When Ga substituting for Hg in MgHg3Te4 [P-43m] (1 in 12) is calculated with r²SCAN+SOC (remark: doubtful), the substitution energy E<sub>sub</sub> is 0.07 eV.
When chlorine incorporated on the oxygen sublattice in BFN [Fm-3m] (1 out of 24) is calculated with DFT-PBEsol (remark: not the ground state), the substitution energy E<sub>sub</sub> is 2.20 eV.
We ran DFT-PBEsol on niobium incorporated on the platinum sublattice in L12 VPt<sub>3</sub> (1 out of 24) and found that its substitution energy E<sub>sub</sub> is -0.26 eV.
We ran DFT-PBEsol on Fe substituting for Cu in wurtzite-stannite Cu2ZnGeS4 [Pmn21] (1 in 8) and found that its substitution energy E<sub>sub</sub> is 0.87 eV.
When arsenic incorporated on the tellurium sublattice (site 1 of 4) in ZrSeTe [Cm] (1 out of 12) is calculated with PET-OMat-S (machine-learned potential) (remark: doubtful: it includes the strain energy of another functional's geometry), the substitution energy E<sub>sub</sub> is 0.99 eV.
We ran rVV10 on tungsten incorporated on the titanium sublattice in ordered Zr<sub>0.5</sub>Ti<sub>0.5</sub>Se<sub>2</sub> [P2/m] (1 out of 4) and found that its substitution energy E<sub>sub</sub> is 3.01 eV.
When P substituting for O (5-fold site) in Ba2LaNbO6 [C2/m] (1 in 24) is calculated with SOGGA (remark: doubtful: it includes the strain energy of another functional's geometry), the substitution energy E<sub>sub</sub> is 6.64 eV.
When manganese incorporated on the cobalt sublattice in ScCoAl<sub>5</sub> [P4/mmm] (1 out of 4) is calculated with DFT-r2SCAN, the substitution energy E<sub>sub</sub> is 1.42 eV.
When Si substituting for In (next to 4 P) in In3Ga3P2As4 [P3m1] (1 in 9) is calculated with r²SCAN+D3(BJ) (remark: doubtful: it includes the strain energy of another functional's geometry), the substitution energy E<sub>sub</sub> is 1.13 eV.
We ran r²SCAN+D4 on aluminum incorporated on the cadmium sublattice in orthorhombic cadmium diphosphide (1 out of 8) and found that its substitution energy E<sub>sub</sub> is 0.49 eV.
We ran TM on sulfur incorporated on the oxygen sublattice in LaRu<sub>4</sub>Cu<sub>3</sub>O<sub>12</sub> [Im-3] (1 out of 24) (remark: doubtful: it includes the strain energy of another functional's geometry) and found that its substitution energy E<sub>sub</sub> is 2.16 eV.
We ran PET-OMat-S (machine-learned potential) on scandium incorporated on the yttrium sublattice in Y<sub>2</sub>PTe [P6<sub>3</sub>/mmc] (1 out of 16) and found that its substitution energy E<sub>sub</sub> is 0.52 eV.
We ran DFT-r2SCAN on iridium incorporated on the phosphorus sublattice (site 1 of 5) in beryllium diphosphide [C2/c] (1 out of 16) and found that its substitution energy E<sub>sub</sub> is 1.51 eV.
We ran r²SCAN-L on Sc substituting for Cu (site 2 of 2) in Cu3SbS4 [Pmn21] (1 in 12) (remark: doubtful: it includes the strain energy of another functional's geometry) and found that its substitution energy E<sub>sub</sub> is -3.12 eV.
We ran DFT-r2SCAN on lead incorporated on the germanium sublattice (next to 4 Co) in Sr<sub>2</sub>RuCo<sub>3</sub>Ge<sub>4</sub> [C222] (1 out of 12) and found that its substitution energy E<sub>sub</sub> is 1.30 eV.
We ran MACE-MPA-0 (machine-learned potential) on lithium incorporated on the gallium sublattice in Sc<sub>2</sub>Cu<sub>3</sub>Ga [R-3m] (1 out of 4) and found that its substitution energy E<sub>sub</sub> is 1.23 eV.
When Y substituting for Ba in BaRh3Ge2 [P6/mmm] (1 in 6) is calculated with optB88-vdW, the substitution energy E<sub>sub</sub> is -0.59 eV.
We ran DFT-r2SCAN on aluminum incorporated on the iron sublattice (16-fold site) in HfFe<sub>5</sub> [F-43m] (1 out of 20) and found that its substitution energy E<sub>sub</sub> is -0.41 eV.
We ran DFT-HSE06 on antimony incorporated on the sulfur sublattice (site 2 of 3) in Zn<sub>6</sub>S<sub>3</sub>Se<sub>2</sub>Te [Cm] (1 out of 9) (remark: doubtful: it includes the strain energy of another functional's geometry) and found that its substitution energy E<sub>sub</sub> is 2.90 eV.
We ran DFT-PBEsol on germanium incorporated on the aluminum sublattice (next to 6 Ni and 2 Ru) in RuNi<sub>2</sub>Al<sub>3</sub> [P-3m1] (1 out of 18) and found that its substitution energy E<sub>sub</sub> is 0.92 eV.
We ran MACE-MPA-0 (machine-learned potential) on mercury incorporated on the indium sublattice (site 1 of 2) in In<sub>2</sub>Al<sub>5</sub>As<sub>7</sub> [R3m] (1 out of 6) and found that its substitution energy E<sub>sub</sub> is 0.94 eV.
We ran DFT-r2SCAN on chromium incorporated on the manganese sublattice in CsLiMnTe<sub>2</sub> [I-4m2] (1 out of 5) (remark: not the ground state) and found that its substitution energy E<sub>sub</sub> is 1.07 eV.
When Sb substituting for Si in Co7Si [Fm-3m] (1 in 4) is calculated with DFT-r2SCAN (remark: doubtful), the substitution energy E<sub>sub</sub> is 1.77 eV.
We ran DFT (LDA) on cadmium incorporated on the gallium sublattice (12-fold site) in CaPtGa<sub>5</sub> [P4/mmm] (1 out of 20) (remark: doubtful: it includes the strain energy of another functional's geometry) and found that its substitution energy E<sub>sub</sub> is 0.07 eV.